Simulation summary

## clean a-Al2O3 surface, MoF6 adsorbed, supercell area of 1.11 nm²
transition-state theory on r²SCAN+rVV10 results
remark: one patch of a glass that a learned potential made; the adsorbed molecule has a nearly broken bond
Arrhenius activation energy of molecular desorption at 250 °C: 2.52 eV
log10 of the pre-exponential factor for molecular desorption in s⁻¹ at 250 °C: 17.9
log10 k_des (k_des in s⁻¹) for desorption of the intact molecule at 150 °C: -12.1
log10 k_des (k_des in s⁻¹) for desorption of the intact molecule at 250 °C: -6.3
log10 k_des (k_des in s⁻¹) for desorption of the intact molecule at 350 °C: -2.4
log10 k_des (k_des in s⁻¹) for desorption of the intact molecule at 450 °C: 0.3

## amorphous SiO2 with 4.1 OH per nm², FC6H4NH2 adsorbed, 1.45 nm² cell
transition-state theory on rev-vdW-DF2//r²SCAN+rVV10 results
remark: not checked against measurements; one patch of a glass that a learned potential made; the slab has a lower form
Arrhenius activation energy of molecular desorption at 250 °C: 0.98 eV
log10 k_des (k_des in s⁻¹) for desorption of the intact molecule at 150 °C: 6.7
log10 k_des (k_des in s⁻¹) for desorption of the intact molecule at 250 °C: 8.9
log10 k_des (k_des in s⁻¹) for desorption of the intact molecule at 350 °C: 10.4
log10 k_des (k_des in s⁻¹) for desorption of the intact molecule at 450 °C: 11.5

## clean W(110), HfCl4 adsorbed on a full inhibitor layer of benzotriazole (bound by benzotriazole → C6H5N3*; 2.0 per nm²), supercell area of 1.48 nm²
transition-state theory on rev-vdW-DF2//r²SCAN+rVV10 results
remark: not checked against measurements; with estimated vibrations
Arrhenius activation energy of molecular desorption at 250 °C: 1.10 eV
log10 k_des (k_des in s⁻¹) for desorption of the intact molecule at 150 °C: 5.2
log10 k_des (k_des in s⁻¹) for desorption of the intact molecule at 250 °C: 7.7
log10 k_des (k_des in s⁻¹) for desorption of the intact molecule at 350 °C: 9.4

## clean Ru(0001), bis(ethylcyclopentadienyl)ruthenium adsorbed on a full inhibitor layer of iodoethane (bound by EtI → C2H4* + I* + ½ H2; 2.5 per nm²), supercell area of 1.57 nm²
transition-state theory on rev-vdW-DF2//r²SCAN+rVV10 results
remark: not checked against measurements; with estimated vibrations
Arrhenius activation energy of molecular desorption at 250 °C: 0.69 eV
log10 k_des (k_des in s⁻¹) for desorption of the intact molecule at 150 °C: 10.0
log10 k_des (k_des in s⁻¹) for desorption of the intact molecule at 250 °C: 11.6
log10 k_des (k_des in s⁻¹) for desorption of the intact molecule at 350 °C: 12.7

## a-Si3N4 with an areal density of 4.3 per nm² for NH2 and 4.3 per nm² for NH, bis(ethylcyclopentadienyl)ruthenium adsorbed on a full inhibitor layer of trichloro(propyl)silane (bound by Si(nPr)Cl3 + H* → SiC3H7Cl2* + HCl; 2.6 per nm²), less one molecule per cell,, supercell area of 1.16 nm²
transition-state theory on optB88-vdW//r²SCAN+rVV10 results
remark: not checked against measurements; one patch of a glass that a learned potential made; the slab has a lower form; with estimated vibrations
Arrhenius activation energy of molecular desorption at 250 °C: 0.88 eV
log10 k_des (k_des in s⁻¹) for desorption of the intact molecule at 150 °C: 7.7
log10 k_des (k_des in s⁻¹) for desorption of the intact molecule at 250 °C: 9.8
log10 k_des (k_des in s⁻¹) for desorption of the intact molecule at 350 °C: 11.1

## amorphous HfO2 with 6.7 OH per 100 Å² of surface, H2O adsorbed on a full inhibitor layer of butylamine (bound by BuNH2 + OH* → C4H10N* + H2O; 4.2 per nm²), supercell area of 1.19 nm²
transition-state theory on rev-vdW-DF2//r²SCAN+rVV10 results
remark: r2SCAN+rVV10 missed its lab check on layers' densities and losses; one patch of a glass that a learned potential made
Arrhenius activation energy of molecular desorption at 250 °C: 0.69 eV
log10 k_des (k_des in s⁻¹) for desorption of the intact molecule at 150 °C: 8.7
log10 k_des (k_des in s⁻¹) for desorption of the intact molecule at 250 °C: 10.3
log10 k_des (k_des in s⁻¹) for desorption of the intact molecule at 350 °C: 11.3
log10 k_des (k_des in s⁻¹) for desorption of the intact molecule at 450 °C: 12.1

## bare Mo(110), MoO2Cl2 adsorbed on a full inhibitor layer of benzenethiol (bound by PhSH → C6H5* + S* + ½ H2; 2.0 per nm²), 1.54 nm² cell
transition-state theory on optB88-vdW//r²SCAN+rVV10 results
remark: not checked against measurements; with estimated vibrations
Arrhenius activation energy of molecular desorption at 400 °C: 1.84 eV
log10 k_des (k_des in s⁻¹) for desorption of the intact molecule at 250 °C: 0.4
log10 k_des (k_des in s⁻¹) for desorption of the intact molecule at 400 °C: 4.4
log10 k_des (k_des in s⁻¹) for desorption of the intact molecule at 550 °C: 6.9

## clean Cu(111), trimethoxy(phenyl)silane adsorbed, supercell area of 1.48 nm²
transition-state theory on r²SCAN+rVV10 results
Arrhenius activation energy of molecular desorption at 250 °C: 1.49 eV
log10 of the pre-exponential factor for molecular desorption in s⁻¹ at 250 °C: 19.3
log10 k_des (k_des in s⁻¹) for desorption of the intact molecule at 150 °C: 1.6
log10 k_des (k_des in s⁻¹) for desorption of the intact molecule at 250 °C: 5.0
log10 k_des (k_des in s⁻¹) for desorption of the intact molecule at 350 °C: 7.3
log10 k_des (k_des in s⁻¹) for desorption of the intact molecule at 450 °C: 8.9

## bare TiN(100), bis(cyclopentadienyl)ruthenium adsorbed on a full inhibitor layer of butylphosphonic acid (bound by BuPO3H2 → PC4H10O3* + ½ H2; 5.6 per nm²), less one molecule per cell,, 1.78 nm² cell
transition-state theory on optB88-vdW//r²SCAN+rVV10 results
remark: not checked against measurements; with estimated vibrations
Arrhenius activation energy of molecular desorption at 250 °C: 0.72 eV
log10 k_des (k_des in s⁻¹) for desorption of the intact molecule at 150 °C: 7.7
log10 k_des (k_des in s⁻¹) for desorption of the intact molecule at 250 °C: 9.3
log10 k_des (k_des in s⁻¹) for desorption of the intact molecule at 350 °C: 10.4